{"formula": "GaCoF6", "sg": "R-3", "case": "+0.75% uniaxial strain along [0001]", "xc": "r2SCAN meta-GGA", "magnetic moment per atom [Bohr magnetons per atom]": 0.50}
{"formula": "Nb3Ru6Ti2Al", "sg": "Immm", "xc": "HSE06 hybrid DFT", "E_f [eV/atom]": -0.75}